Simulation summary

hydroxylated monoclinic HfO2(001), with 7.6 bridging OH per nm², surface O atom (bonded to 2 Hf, and to Hf of the adsorbate; 0.6 Å below the adsorbate-free surface's top heavy atom; one of 2 alike) beside the adsorbed product of the step O-Hf(C5H5)(NMe2)2* + H2O → O-Hf(C5H5)(NMe2)(OH)* + HNMe2 (earlier: HfCp(NMe2)3 binds at O-H and loses NMe2 as HNMe2), coverage 0.95 per nm² | HSE06 ΔSCF on r2SCAN+rVV10 geometries (remark: its lab check passed, but had no case like this; the product may have lower forms) | O 1s core-level binding energy (CLBE, from the surface's pre-adsorption vacuum level, aligned to one measured peak) 535.02 eV | O 1s binding energy shift relative to the substrate peak -0.30 eV
uncovered (100) face of Si0.5Ge0.5, reconstructed into asymmetric dimers with primitive (2×2) periodicity, O atom (bonded to H and O, and to Si of the surface) of intact adsorbed H2O2, θ = 0.82 nm⁻² | r2SCAN ΔSCF on r2SCAN+rVV10 geometries (remark: one random arrangement of the alloy; at best metastable, as a reacted form is lower; less sure, as electrons probably drifted into a level that the hole pulls down) | O 1s core-level binding energy (CLBE, from the surface's pre-adsorption vacuum level, aligned to one measured peak) 539.31 eV
bare Ta(110), O atom (in C5MoO5; bonded to C, and to 3 Ta of the surface; one of 3 alike) of the adsorbed product of the step Mo(CO)6 → Mo(CO)5* + CO*, coverage 0.81 per nm² | PBEsol ΔSCF on r2SCAN+rVV10 geometries (remark: its lab check passed, but had no case like this; the product may have lower forms) | BE(O 1s) relative to the Fermi edge with single-line experimental calibration 532.30 eV
bare TiN(100), O atom (in C3H7O; bonded to C, and to Ti of the surface) of the adsorbed product of the step Ti(OiPr)4 → Ti(OiPr)3* + OiPr*, coverage 0.86 per nm² | PBEsol ΔSCF on r2SCAN+rVV10 geometries (remark: its lab check passed, but had no case like this; not fully relaxed in its magnetic state; the product may have lower forms; the hole is probably overscreened in this small cell) | BE(O 1s) relative to the Fermi edge with single-line experimental calibration 531.33 eV